RPBE//rev-vdW-DF2 gives the dissociation of adsorbed CH3CH2OH into adsorbed CH3CH2O and H on PF3-precovered Ru(0001) (2.9 PF3 per nm²) (in-plane cell area 1.02 nm²) an activation barrier from the adsorbed reactant of 0.91 eV, a reverse activation barrier from the separately adsorbed products of 1.31 eV and an energy of the transition state less that on the clean surface, both relative to the gas of 0.05 eV.

rev-vdW-DF2 predicts that AlH(N(CH3)3)* → Al(N(CH3)3)* + H* on Al-terminated NiAl(100) (remark: this method missed its lab check) has an activation barrier from the adsorbed reactant of 0.30 eV.

r2SCAN+rVV10//rev-vdW-DF2 predicts that the reaction Ti(cyclo[CCHCHCHCHCH])* → Ti* + cyclo[CCHCHCHCHCH]* on Si/Ti-terminated C54-TiSi2(131) (axes a < b < c) (remark: the same calculation in rev-vdW-DF2 missed its lab check) has an activation barrier from the adsorbed reactant of 1.79 eV.

RPBE//rev-vdW-DF2 gives the reaction TiF4* → TiF3* + F* on Al-terminated γ-TiAl(110) precovered with 3.7 CH3CH(CH2)CH3 per nm² (1.37 nm² cell) (remark: the surface itself rearranges; may include a further rebuilding of the surface) an activation barrier from the adsorbed reactant of 1.04 eV and an energy of the transition state less that on the clean surface, both relative to the gas of 1.41 eV.

optB88-vdW//rev-vdW-DF2 predicts that the reaction CH3C(O)CHCCH2* → CH2CCHC(CH2)O* + H* on Al/Ru-terminated RuAl(110) (remark: the same calculation in rev-vdW-DF2 missed its lab check) has an activation barrier from the adsorbed reactant of 0.59 eV and an energy of the transition state relative to the gas-phase reactant of -2.58 eV.

RPBE//rev-vdW-DF2 gives the reaction Ti(N(CH3)2)2Cl2* → Ti(CH3NCH2)(N(CH3)2)Cl2* + H* on Al-terminated Al3Ti(110) precovered with 8.6 Cl per nm² (in-plane cell area 1.4 nm²) (remark: the surface itself rearranges; may include a further rebuilding of the surface; the layer is metastable; the reactant is unbound in this method, so this means little) an activation barrier from the adsorbed reactant of 1.63 eV.

RPBE//rev-vdW-DF2 gives CC(O)CHC(CF2)O* → CCCHC(CF2)O* + O* on Al/Cu-terminated θ-CuAl2(101) an activation barrier from the adsorbed reactant of 0.67 eV.

RPBE//rev-vdW-DF2 gives the reaction BH3* → BH2* + H* on Mo(321) precovered with 7.2 Cl per nm² (1.11 nm² cell) (remark: the layer rearranges into a higher form than its reference, and a lower one may exist; the top lies below the separated reactants or products) an activation barrier from the adsorbed reactant of -0.08 eV, a reverse activation barrier from the separately adsorbed products of 0.30 eV and an energy of the transition state less that on the clean surface, both relative to the gas of 0.67 eV.

optB88-vdW//rev-vdW-DF2 gives HCHO* → HCO* + H* on D0₂₃-ZrAl3(110), Al-terminated (remark: the same calculation in rev-vdW-DF2 missed its lab check) an activation barrier from the adsorbed reactant of 1.15 eV and an energy of the transition state relative to the gas-phase reactant of -0.78 eV.

rev-vdW-DF2 predicts that the reaction CH3CNCH3* → CH3CNCH2* + H* on Ni/Si-terminated NiSi(010) (axes b < a < c) (remark: this method missed its lab check) has an activation barrier from the adsorbed reactant of 0.87 eV.

r2SCAN+rVV10//rev-vdW-DF2 predicts that SiHCl3* → SiHCl2* + Cl*, Co/Si-terminated CoSi(100), 0.6 iPr-dad nm⁻² precoverage (1.56 nm² cell, iPr-dad: 1,4-diisopropyl-1,4-diazabutadiene) (remark: the same calculation in rev-vdW-DF2 missed its lab check on clean surfaces' barriers; the energy of spin polarization is rev-vdW-DF2's; the slab's lower magnetic state isn't used) has an activation barrier from the adsorbed reactant of 0.51 eV, a reverse activation barrier from the separately adsorbed products of 0.96 eV and an energy of the transition state relative to the gas-phase reactant of -1.52 eV.

RPBE//rev-vdW-DF2 predicts that the reaction H2* → 2 H* on Al/Sc-terminated Al3Sc(111) precovered with 4.3 N(CH3)2 per nm² (1.16 nm² cell) has an activation barrier from the adsorbed reactant of 0.60 eV, a reverse activation barrier from the separately adsorbed products of 0.84 eV and an energy of the transition state relative to the gas-phase reactant of 0.51 eV.

r2SCAN+rVV10//rev-vdW-DF2 predicts that the reaction Pt(CH3)3(Cp)* → Pt(CH3)2(Cp)* + CH3* on Si-terminated PtSi(011) (axes b < a < c) precovered with 2.5 H per nm² (in-plane cell area 1.58 nm²) (remark: the same calculation in rev-vdW-DF2 missed its lab check on clean surfaces' barriers; only an estimate, as no saddle converged) has an activation barrier from the adsorbed reactant of 0.55 eV.

optB88-vdW//rev-vdW-DF2 predicts that adsorbed CH3C(CH2)NH2 → adsorbed CH2C(CH2)NH2 + adsorbed H on η2-CuAl(001) with Al/Cu termination, lattice axes labelled so that b < c < a (remark: the same calculation in rev-vdW-DF2 missed its lab check) has an activation barrier from the adsorbed reactant of 1.39 eV and an energy of the transition state relative to the gas-phase reactant of -0.71 eV.

r2SCAN+rVV10//rev-vdW-DF2 predicts that the reaction Si3H8* → SiH3SiHSiH3* + H* on Si-terminated tetragonal MoSi2(112) precovered with 6.5 Br per nm² (1.24 nm² cell) (remark: the same calculation in rev-vdW-DF2 missed its lab check on clean surfaces' barriers; the surface itself rearranges; the layer has a lower arrangement that the search missed; the layer rearranges into a higher form than its reference, and a lower one may exist) has an activation barrier from the adsorbed reactant of 1.20 eV.

RPBE//rev-vdW-DF2 predicts that the reaction CH3CH2I* → CH3CHI* + H* on Ir(111) precovered with 1.9 (Cp) per nm² (1.61 nm² cell) (remark: the layer has a lower arrangement that the search missed; further bonds break past the saddle; the reactant is unbound in this method, so this means little) has an activation barrier from the adsorbed reactant of 1.35 eV.

rev-vdW-DF2 predicts that the fragmentation of adsorbed HCN into adsorbed CH and one nitrogen adatom on the Si-terminated (112) face of tetragonal WSi2 with silicon predeposited at an areal density of 14.5 atoms/nm² (in-plane cell area 1.24 nm²) (remark: this method missed its lab check on clean surfaces' barriers; an adsorbed state may be short-lived; the surface itself rearranges; the search may have missed a lower arrangement of the layer) has an activation barrier from the adsorbed reactant of 0.27 eV.

RPBE//rev-vdW-DF2 predicts that the surface reaction Rh(CF3C(O)CC(CF3)O)_ads → Rh_ads + CF3C(O)CC(CF3)O_ads on Rh(100) (remark: a bond is so stretched that an adsorbate may be little more than its pieces; a ligand is bound by another atom than usual) has an activation barrier from the adsorbed reactant of 0.60 eV.

r2SCAN+rVV10//rev-vdW-DF2 gives the reaction Sc(Me-amd)Cp2* → Sc(CH3NC(CH3)NCH2)Cp2* + H* on Sc/Si-terminated ScSi(010) (axes c < a < b) (Me-amd: N,N'-dimethylacetamidinate) (remark: the same calculation in rev-vdW-DF2 missed its lab check; an adsorbate's ring lies on the surface, and has nearly left its metal; further bonds break past the saddle) an activation barrier from the adsorbed reactant of 1.14 eV.

RPBE//rev-vdW-DF2 gives SiCl3F(ads) → SiCl3(ads) + F(ads) on HfSi(210) (Si termination, b < c < a setting) (remark: the path may rise further; only an estimate, as no saddle converged; further bonds break past the saddle; the reactant is unbound in this method, so this means little) an activation barrier from the adsorbed reactant of 0.06 eV.

r2SCAN+rVV10//rev-vdW-DF2 predicts that the reaction Al(CH3CH(CH2)CH3)(Me-amd)* → Al(Me-amd)* + CH3CH(CH2)CH3* on Al-terminated Ni2Al3(10-11) (Me-amd: N,N'-dimethylacetamidinate) (remark: the same calculation in rev-vdW-DF2 missed its lab check) has an activation barrier from the adsorbed reactant of 1.80 eV.

r2SCAN+rVV10//rev-vdW-DF2 gives CH2N(CH2)CH2* dissociation to CH2N(CH)CH2* + H* at the (111) surface of platinum (remark: the same calculation in rev-vdW-DF2 missed its lab check) an activation barrier from the adsorbed reactant of 1.55 eV.

r2SCAN+rVV10//rev-vdW-DF2 gives the surface reaction HfH(NH2)_ads → Hf(NH2)_ads + H_ads on HfN(100), Hf/N termination (remark: the same calculation in rev-vdW-DF2 missed its lab check) an activation barrier from the adsorbed reactant of 1.25 eV.

rev-vdW-DF2 predicts that MoO2Cl2* dissociation into MoO2Cl* and Cl* on Si-terminated Mo3Si(110) with 17.7 preadsorbed Mo atoms per nm² (in-plane cell area 1.35 nm²) (remark: this method missed its lab check on clean surfaces' barriers; an adsorbed state may be short-lived; it may split as it lands) has an activation barrier from the adsorbed reactant of 0.06 eV.